{"compound": "L10 NiPd", "method": "DFT-PBEsol", "total magnetic moment per atom [μB per atom]": 0.51}
{"compound": "Ca6Sn2NF", "space_group": "Fm-3m", "method": "DFT-r2SCAN", "maximum zone-centre vibrational frequency of the computational cell [cm⁻¹]": 433.3}
{"compound": "CsLiAuBi", "space_group": "Ama2", "method": "CAM-B3LYP", "calculated band gap [eV]": 2.95}
{"compound": "Ti3MoSi2", "space_group": "Fmm2", "system": "+2% uniaxial strain parallel to [010]", "method": "DFT-PBEsol", "remark": "without LO-TO splitting", "ω_max(Γ) [cm⁻¹]": 469}
{"compound": "HfNb2N", "space_group": "P4/nmm", "method": "DFT-HSE06", "electronic DOS in a window of about ±0.2 eV centered on the Fermi energy [states/eV per atom]": 0.618}
{"compound": "Ga2InAsSb2", "space_group": "Imm2", "system": "+1.5% uniaxial strain parallel to [001]", "method": "PET-MAD-S 1.6 (machine-learned potential)", "lowest zone-center optical phonon frequency (negative if imaginary) [cm⁻¹]": 50.41}
{"compound": "PdGeF6", "space_group": "R-3m", "method": "DFT-HSE06", "remark": "doubtful", "harmonic average of the effective mass of holes over crystal directions [m0]": 3.741}
{"compound": "Li4Ba2Ca2SbAs3", "space_group": "Cm", "method": "DFT-HSE06", "maximum zone-centre vibrational frequency of the computational cell [cm⁻¹]": 413.4, "mixing energy relative to Li2BaCaAs2 and Li2BaCaSb2 in the P-3m1 structure [meV atom⁻¹]": 11.06}
{"compound": "Ti3VC3N", "space_group": "Amm2", "method": "SevenNet-l3i5 (machine-learned potential)", "lowest zone-center optical phonon frequency (negative if imaginary) [cm⁻¹]": 145.9}
{"compound": "Zr4N2AsSb", "space_group": "P-6m2", "method": "SevenNet-l3i5 (machine-learned potential)", "remark": "doubtful: it relaxed to a cell whose proportions differ from the given one's by over 8%", "C44 [GPa]": 54.73, "ν_H": 0.366, "isotropic aggregate V_P [km/s]": 5.620, "shear sound speed (polycrystalline) [km/s]": 2.586, "elastic Debye temperature θ_D [K]": 339.4}
{"compound": "NaPt2S3", "space_group": "R-3m", "system": "on the lattice of NaPt2Se3", "method": "DFT-HSE06", "lowest zone-center optical phonon frequency (negative if imaginary) [cm⁻¹]": 12.86}
{"compound": "Au2Cu3In", "space_group": "P-62m", "method": "DFT-PBEsol", "out-of-plane (c-axis) ρλ product [10⁻¹⁶ Ω m²]": 8.012}